We ran r²SCAN-D4//ωB97X-D3(BJ) on the gas-phase EI fragmentation pathway Ta(SiH<sub>3</sub>)Cl<sub>4</sub> + e⁻ → Ta(SiH<sub>3</sub>)Cl<sub>3</sub> + Cl⁺ + 2e⁻ (remark: not checked against measurements) and found that its 0 K thermochemical limit for the reaction is 17.01 eV.

We ran CCSD(T)//ωB97X-D3(BJ) on the VOCl + Cl⁻ channel of DEA to gaseous VOCl<sub>2</sub> (remark: not checked against measurements; some of this molecule's thresholds have a large triples correction) and found that its 0 K thermochemical limit for the reaction is 0.73 eV.

When the gas-phase dissociative ionization e⁻ + HfF(OH)2 → Hf(OH)2⁺ + F + 2 e⁻ is calculated with r²SCAN-D4//ωB97X-D3(BJ) (remark: not checked against measurements), the 0 K thermochemical limit for the reaction is 13.29 eV.

We ran CCSD(T)//ωB97X-D3(BJ) on the gas-phase dissociative ionization e⁻ + AlMe2(OMe) → AlMe(OMe)⁺ + CH3 + 2 e⁻ (remark: not checked against measurements) and found that its 0 K thermochemical limit for the reaction is 9.91 eV.